Calculated properties

r2SCAN predicts that the 15 O atoms (those within 4 Å of the defect) at an O vacancy holding two H (charge 0; as two H on metals; the missing O was bonded to 1 In and 2 Ga; nearest metals Ga at 1.6 Å, Ga at 2.1 Å, In at 2.4 Å, Ga at 3.2 Å and Ga at 3.6 Å) in In-Ga-O in the amorphous phase (In:Ga at. ratio 1:5) (remark: not checked against measurements; a learned potential made the glass) has a mean O 1s ΔBE (initial state, same atoms, defective minus defect-free) of -0.01 eV. r2SCAN predicts that the 9 non-hydroxyl O atoms (those within 4 Å of the defect) at interstitial H (charge -1; as a hydroxyl; nearest metals Zn at 2.4 Å, Zn at 2.7 Å, Zn at 2.7 Å, In at 2.8 Å and In at 2.9 Å) in In-Zn-O in the amorphous phase (In:Zn at. ratio 1:3) (remark: not checked against measurements; a learned potential made the glass; it may ionize in a larger cell; metals trap two of the electrons, and in HSE06 such forms are almost never as stable as charge +1; includes a lasting rearrangement of the glass; without the cell's charged background, about 0.2 eV higher per unit of positive charge) has a mean O 1s ΔBE (initial state, same atoms, defective minus defect-free) of -0.12 eV. r2SCAN predicts that the 12 O atoms (those within 4 Å of the defect) at an O vacancy holding one H (charge +1; as H on metal; the missing O was bonded to 1 In and 2 Zn; nearest metals Zn at 1.9 Å, Zn at 2.0 Å, In at 2.3 Å, Zn at 2.8 Å and Zn at 3.1 Å) in amorphous In-Ga-Zn oxide (In:Ga:Zn = 5:1:6) (remark: not checked against measurements; a learned potential made the glass; includes a lasting rearrangement of the glass; without the cell's charged background, about 0.2 eV higher per unit of positive charge) has a mean O 1s ΔBE (initial state, same atoms, defective minus defect-free) of -0.04 eV. r2SCAN predicts that the 10 O atoms (those within 4 Å of the defect) at an O vacancy (charge 0; the missing O was bonded to 3 Zn; nearest metals Zn at 1.5 Å, Zn at 1.7 Å, Zn at 1.7 Å, Zn at 2.9 Å and Zn at 3.2 Å) in amorphous In-Zn oxide (In:Zn = 1:2) (remark: not checked against measurements; a learned potential made the glass) has a mean O 1s ΔBE (initial state, same atoms, defective minus defect-free) of -0.01 eV. r2SCAN gives the 12 non-hydroxyl O atoms (those within 4 Å of the defect) at interstitial H (charge +1; as a hydroxyl; nearest metals Ga at 2.4 Å, Ga at 2.8 Å, Ga at 2.8 Å, Zn at 2.8 Å and Ga at 2.9 Å) in non-crystalline In–Ga–Zn oxide with [In]:[Ga]:[Zn] = 1:2:1 (remark: not checked against measurements; a learned potential made the glass; includes a lasting rearrangement of the glass; without the cell's charged background, about 0.2 eV higher per unit of positive charge) a mean O 1s ΔBE (initial state, same atoms, defective minus defect-free) of 0.08 eV. r2SCAN predicts that the 11 O atoms (those within 4 Å of the defect) at an O vacancy (charge +2; the missing O was bonded to 1 In and 2 Ga; nearest metals Ga at 2.4 Å, In at 2.5 Å, Ga at 3.4 Å, In at 3.4 Å and Ga at 3.4 Å) in non-crystalline In–Ga–Zn oxide with [In]:[Ga]:[Zn] = 2:3:1 (remark: not checked against measurements; a learned potential made the glass; includes a lasting rearrangement of the glass; without the cell's charged background, about 0.2 eV higher per unit of positive charge) has a mean O 1s ΔBE (initial state, same atoms, defective minus defect-free) of 0.12 eV. PBEsol on HSE06 geometries predicts that the model's 2 O atoms bonded to three Al and one In in the amorphous Al2O3 in a stack of a-Al2O3/a-In3GaZn2O8 stack (remark: atoms' shifts narrowly missed their lab check; one small model of the interface) has an average O 1s binding-energy shift in the initial-state approximation, referenced to the mean of the oxygen atoms inside the amorphous Al2O3 of 0.52 eV, a minimum initial-state O 1s core-level shift relative to the mean line inside the amorphous Al2O3 of 0.21 eV and a maximum O 1s binding-energy shift in the initial-state approximation, referenced to the mean in the amorphous Al2O3 interior of 0.84 eV. r2SCAN predicts that the 11 non-hydroxyl O atoms (those within 4 Å of the defect) at interstitial H (charge -1; as a hydroxyl; nearest metals Ga at 2.4 Å, Ga at 2.5 Å, In at 2.5 Å, Ga at 3.3 Å and Ga at 3.5 Å) in non-crystalline In–Ga–Zn oxide with [In]:[Ga]:[Zn] = 1:4:1 (remark: not checked against measurements; a learned potential made the glass; the structure isn't a minimum in HSE06; metals trap two of the electrons, and in HSE06 such forms are almost never as stable as charge +1; includes a lasting rearrangement of the glass; without the cell's charged background, about 0.2 eV higher per unit of positive charge) has a mean O 1s ΔBE (initial state, same atoms, defective minus defect-free) of -0.16 eV. r2SCAN predicts that the 13 O atoms (those within 4 Å of the defect) at an O vacancy (charge +2; the missing O was bonded to 1 Ga and 3 Zn; nearest metals Ga at 2.1 Å, Zn at 2.7 Å, Zn at 2.8 Å, Zn at 2.9 Å and Ga at 3.2 Å) in Ga-Zn-O in the amorphous phase (Ga:Zn at. ratio 1:1) (remark: not checked against measurements; a learned potential made the glass; includes a lasting rearrangement of the glass; without the cell's charged background, about 0.2 eV higher per unit of positive charge) has a mean O 1s ΔBE (initial state, same atoms, defective minus defect-free) of 0.12 eV. r2SCAN gives the 13 O atoms (those within 4 Å of the defect) at an O vacancy (charge +2; the missing O was bonded to 1 In, 2 Ga and 1 Zn; nearest metals In at 2.1 Å, Zn at 2.3 Å, Ga at 2.4 Å, Ga at 2.4 Å and In at 2.8 Å) in non-crystalline In–Ga–Zn oxide with [In]:[Ga]:[Zn] = 1:3:2 (remark: not checked against measurements; a learned potential made the glass; without the cell's charged background, about 0.2 eV higher per unit of positive charge) a mean O 1s ΔBE (initial state, same atoms, defective minus defect-free) of 0.31 eV. r2SCAN gives the 11 O atoms (those within 4 Å of the defect) at an O vacancy (charge 0; the missing O was bonded to 1 Ga and 2 Zn; nearest metals Zn at 1.3 Å, Ga at 1.6 Å, Ga at 2.8 Å, Zn at 2.9 Å and Zn at 3.4 Å) in non-crystalline In–Ga–Zn oxide with [In]:[Ga]:[Zn] = 1:3:6 (remark: not checked against measurements; a learned potential made the glass) a mean O 1s ΔBE (initial state, same atoms, defective minus defect-free) of 0.05 eV. r2SCAN predicts that the 13 non-hydroxyl O atoms (those within 4 Å of the defect) at interstitial H (charge +1; as a hydroxyl; nearest metals Zn at 2.4 Å, In at 2.6 Å, Zn at 2.8 Å, Ga at 3.2 Å and Ga at 3.4 Å) in non-crystalline In–Ga–Zn oxide with [In]:[Ga]:[Zn] = 3:2:1 (remark: not checked against measurements; a learned potential made the glass; without the cell's charged background, about 0.2 eV higher per unit of positive charge) has a mean O 1s ΔBE (initial state, same atoms, defective minus defect-free) of 0.02 eV.